| crystal | symmetry | case | theory | remark | result |
|---|---|---|---|---|---|
| Ag2SiTe3 | Cmc2_1 | free carriers (electrons) | HSE06 + spin-orbit coupling | - | S (300 K, doping 1e+18 cm⁻³) -377 μV K⁻¹; S (300 K, doping 1e+19 cm⁻³) -230 μV K⁻¹; S (300 K, doping 1e+20 cm⁻³) -138 μV K⁻¹; S (300 K, doping 1e+21 cm⁻³) -44 μV K⁻¹ |
| lead zirconate | Pba2 | valence-band holes | r2SCAN + spin-orbit coupling | - | S (300 K, doping 1e+18 cm⁻³) 576 μV K⁻¹; S (300 K, doping 1e+19 cm⁻³) 380 μV K⁻¹; S (300 K, doping 1e+20 cm⁻³) 193 μV K⁻¹; S (300 K, doping 1e+21 cm⁻³) 54 μV K⁻¹ |
| KSb4F13 | I4/m | holes | r2SCAN + spin-orbit coupling | The holes are so heavy that they may hop rather than move in bands, which the calculation assumes | S (300 K, doping 1e+18 cm⁻³) 724 μV K⁻¹; S (300 K, doping 1e+19 cm⁻³) 526 μV K⁻¹; S (300 K, doping 1e+20 cm⁻³) 328 μV K⁻¹; S (300 K, doping 1e+21 cm⁻³) 134 μV K⁻¹ |
| 1T-titanium diselenide | - | free carriers (electrons) | r2SCAN + spin-orbit coupling | The undoped crystal's own electrons and holes change the coefficient by 10 μV/K or more up to 10²¹ per cm³ at 300 K, up to 10²¹ at 600 K and up to 10²¹ at 900 K, and the second set's often at heavier doping and lower temperature too. Those values hang on the overlap, and on giving electrons and holes the same relaxation time. r2SCAN can close a real gap. HSE06 gives these bands no gap | S (300 K, doping 1e+18 cm⁻³) -15 μV K⁻¹; S (300 K, doping 1e+19 cm⁻³) -15 μV K⁻¹; S (300 K, doping 1e+20 cm⁻³) -18 μV K⁻¹; S (300 K, doping 1e+21 cm⁻³) -33 μV K⁻¹ |
| PtAsP | P2_13 | free carriers (electrons) | r2SCAN + spin-orbit coupling | The undoped crystal's own electrons and holes change the coefficient by 10 μV/K or more up to 10¹⁹ per cm³ at 900 K, and the second set's often at heavier doping and lower temperature too. Those values hang on the gap, and on giving electrons and holes the same relaxation time. r2SCAN usually makes a gap too narrow. HSE06 gives these bands a gap of 1.10 eV | S (300 K, doping 1e+18 cm⁻³) -402 μV K⁻¹; S (300 K, doping 1e+19 cm⁻³) -215 μV K⁻¹; S (300 K, doping 1e+20 cm⁻³) -81 μV K⁻¹; S (300 K, doping 1e+21 cm⁻³) -59 μV K⁻¹ |
| Ba2GaSnP | P21/m | electrons | r2SCAN + spin-orbit coupling | The undoped crystal's own electrons and holes change the coefficient by 10 μV/K or more up to 10¹⁹ per cm³ at 300 K, up to 10²⁰ at 600 K and up to 10²⁰ at 900 K, and the second set's often at heavier doping and lower temperature too. Those values, of which some even have their sign reversed, hang on the gap, and on giving electrons and holes the same relaxation time. r2SCAN usually makes a gap too narrow. HSE06 gives these bands a gap of 0.25 eV | S (300 K, doping 1e+18 cm⁻³) 25 μV K⁻¹; S (300 K, doping 1e+19 cm⁻³) -81 μV K⁻¹; S (300 K, doping 1e+20 cm⁻³) -154 μV K⁻¹; S (300 K, doping 1e+21 cm⁻³) -35 μV K⁻¹ |
| Sn3SeS3 | P2_1/m | valence-band holes | HSE06 + spin-orbit coupling | - | S (300 K, doping 1e+18 cm⁻³) 386 μV K⁻¹; S (300 K, doping 1e+19 cm⁻³) 234 μV K⁻¹; S (300 K, doping 1e+20 cm⁻³) 60 μV K⁻¹ |
| Y4Ti3O12 | P-1 | free carriers (electrons) | HSE06 + spin-orbit coupling | The electrons are so heavy that they may hop rather than move in bands, which the calculation assumes | S (300 K, doping 1e+18 cm⁻³) -717 μV K⁻¹; S (300 K, doping 1e+19 cm⁻³) -518 μV K⁻¹; S (300 K, doping 1e+20 cm⁻³) -319 μV K⁻¹; S (300 K, doping 1e+21 cm⁻³) -110 μV K⁻¹ |
| BaSb2 | P21/m | holes | r2SCAN + spin-orbit coupling | The undoped crystal's own electrons and holes change the coefficient by 10 μV/K or more up to 10²⁰ per cm³ at 300 K, up to 10²⁰ at 600 K and up to 10²⁰ at 900 K, and the second set's often at heavier doping and lower temperature too. Those values, of which some even have their sign reversed, hang on the overlap, and on giving electrons and holes the same relaxation time. r2SCAN can close a real gap | S (300 K, doping 1e+18 cm⁻³) -31 μV K⁻¹; S (300 K, doping 1e+19 cm⁻³) -27 μV K⁻¹; S (300 K, doping 1e+20 cm⁻³) 22 μV K⁻¹; S (300 K, doping 1e+21 cm⁻³) 16 μV K⁻¹ |
| Sr(BrO3)2·H2O | C2/c | holes | r2SCAN + spin-orbit coupling | The holes are so heavy that they may hop rather than move in bands, which the calculation assumes | S (300 K, doping 1e+18 cm⁻³) 775 μV K⁻¹; S (300 K, doping 1e+19 cm⁻³) 576 μV K⁻¹; S (300 K, doping 1e+20 cm⁻³) 378 μV K⁻¹; S (300 K, doping 1e+21 cm⁻³) 182 μV K⁻¹ |
| wurtzite InAs | P63mc | electrons | HSE06 + spin-orbit coupling | - | S (300 K, doping 1e+18 cm⁻³) -95 μV K⁻¹; S (300 K, doping 1e+19 cm⁻³) -32 μV K⁻¹ |
| Au3AsS3 | R3c | holes | r2SCAN + spin-orbit coupling | - | S (300 K, doping 1e+18 cm⁻³) 557 μV K⁻¹; S (300 K, doping 1e+19 cm⁻³) 361 μV K⁻¹; S (300 K, doping 1e+20 cm⁻³) 189 μV K⁻¹; S (300 K, doping 1e+21 cm⁻³) 88 μV K⁻¹ |
| Sr2Ca2Bi2Se | I4/mmm | free carriers (electrons) | r2SCAN + spin-orbit coupling | The undoped crystal's own electrons and holes change the coefficient by 10 μV/K or more up to 10¹⁸ per cm³ at 900 K, and the second set's often at heavier doping and lower temperature too. Those values hang on the gap, and on giving electrons and holes the same relaxation time. r2SCAN usually makes a gap too narrow. HSE06 gives these bands a gap of 0.48 eV | S (300 K, doping 1e+18 cm⁻³) -334 μV K⁻¹; S (300 K, doping 1e+19 cm⁻³) -169 μV K⁻¹; S (300 K, doping 1e+20 cm⁻³) -57 μV K⁻¹; S (300 K, doping 1e+21 cm⁻³) -41 μV K⁻¹ |
| AlSnSe2 | I4/mcm | free carriers (electrons) | r2SCAN + spin-orbit coupling | The undoped crystal's own electrons and holes change the coefficient by 10 μV/K or more up to 10²¹ per cm³ at 300 K, up to 10²¹ at 600 K and up to 10²¹ at 900 K, and the second set's often at heavier doping and lower temperature too. Those values hang on the overlap, and on giving electrons and holes the same relaxation time. r2SCAN can close a real gap. HSE06 gives these bands no gap | S (300 K, doping 1e+18 cm⁻³) -5 μV K⁻¹; S (300 K, doping 1e+19 cm⁻³) -5 μV K⁻¹; S (300 K, doping 1e+20 cm⁻³) -5 μV K⁻¹; S (300 K, doping 1e+21 cm⁻³) -2 μV K⁻¹ |
| silver permanganate | P2_1/c | free carriers (electrons) | HSE06 + spin-orbit coupling | - | S (300 K, doping 1e+18 cm⁻³) -691 μV K⁻¹; S (300 K, doping 1e+19 cm⁻³) -492 μV K⁻¹; S (300 K, doping 1e+20 cm⁻³) -297 μV K⁻¹; S (300 K, doping 1e+21 cm⁻³) -117 μV K⁻¹ |
| olivine-type Mg2GeS4 | - | valence-band holes | r2SCAN + spin-orbit coupling | - | S (300 K, doping 1e+18 cm⁻³) 574 μV K⁻¹; S (300 K, doping 1e+19 cm⁻³) 379 μV K⁻¹; S (300 K, doping 1e+20 cm⁻³) 208 μV K⁻¹; S (300 K, doping 1e+21 cm⁻³) 90 μV K⁻¹ |
| In2Ga3As3S3 | Pmm2 | valence-band holes | HSE06 + spin-orbit coupling | - | S (300 K, doping 1e+18 cm⁻³) 432 μV K⁻¹; S (300 K, doping 1e+19 cm⁻³) 233 μV K⁻¹; S (300 K, doping 1e+20 cm⁻³) 49 μV K⁻¹; S (300 K, doping 1e+21 cm⁻³) 49 μV K⁻¹ |
| double perovskite Sr2NdTaO6 | - | free carriers (electrons) | r2SCAN + spin-orbit coupling | - | S (300 K, doping 1e+18 cm⁻³) -467 μV K⁻¹; S (300 K, doping 1e+19 cm⁻³) -273 μV K⁻¹; S (300 K, doping 1e+20 cm⁻³) -121 μV K⁻¹; S (300 K, doping 1e+21 cm⁻³) -82 μV K⁻¹ |
| Sr2PdO3 | Immm | holes | HSE06 + spin-orbit coupling | - | S (300 K, doping 1e+18 cm⁻³) 708 μV K⁻¹; S (300 K, doping 1e+19 cm⁻³) 510 μV K⁻¹; S (300 K, doping 1e+20 cm⁻³) 314 μV K⁻¹; S (300 K, doping 1e+21 cm⁻³) 134 μV K⁻¹ |
| potassium tetrafluoroargentate(III) | I4/mcm | free carriers (electrons) | r2SCAN + spin-orbit coupling | The electrons are so heavy that they may hop rather than move in bands, which the calculation assumes | S (300 K, doping 1e+18 cm⁻³) -756 μV K⁻¹; S (300 K, doping 1e+19 cm⁻³) -557 μV K⁻¹; S (300 K, doping 1e+20 cm⁻³) -359 μV K⁻¹; S (300 K, doping 1e+21 cm⁻³) -165 μV K⁻¹ |
| Be2GeSiN4 | I-4 | free carriers (electrons) | HSE06 + spin-orbit coupling | - | S (300 K, doping 1e+18 cm⁻³) -432 μV K⁻¹; S (300 K, doping 1e+19 cm⁻³) -242 μV K⁻¹; S (300 K, doping 1e+20 cm⁻³) -95 μV K⁻¹; S (300 K, doping 1e+21 cm⁻³) -25 μV K⁻¹ |
| MgSnTe2 | R-3m | electrons | HSE06 + spin-orbit coupling | - | S (300 K, doping 1e+18 cm⁻³) -80 μV K⁻¹; S (300 K, doping 1e+19 cm⁻³) -122 μV K⁻¹; S (300 K, doping 1e+20 cm⁻³) -102 μV K⁻¹; S (300 K, doping 1e+21 cm⁻³) -32 μV K⁻¹ |
| calcium metavanadate | C2/m | free carriers (electrons) | HSE06 + spin-orbit coupling | The electrons are so heavy that they may hop rather than move in bands, which the calculation assumes | S (300 K, doping 1e+18 cm⁻³) -817 μV K⁻¹; S (300 K, doping 1e+19 cm⁻³) -619 μV K⁻¹; S (300 K, doping 1e+20 cm⁻³) -421 μV K⁻¹; S (300 K, doping 1e+21 cm⁻³) -231 μV K⁻¹ |
| La2Zn6Ge3 | P-62m | holes | r2SCAN + spin-orbit coupling | The undoped crystal's own electrons and holes change the coefficient by 10 μV/K or more up to 10²⁰ per cm³ at 300 K, up to 10²⁰ at 600 K and up to 10²¹ at 900 K, and the second set's often at heavier doping and lower temperature too. Those values, of which some even have their sign reversed, hang on the overlap, and on giving electrons and holes the same relaxation time. r2SCAN can close a real gap. HSE06 gives these bands no gap | S (300 K, doping 1e+18 cm⁻³) -37 μV K⁻¹; S (300 K, doping 1e+19 cm⁻³) -37 μV K⁻¹; S (300 K, doping 1e+20 cm⁻³) -32 μV K⁻¹; S (300 K, doping 1e+21 cm⁻³) 38 μV K⁻¹ |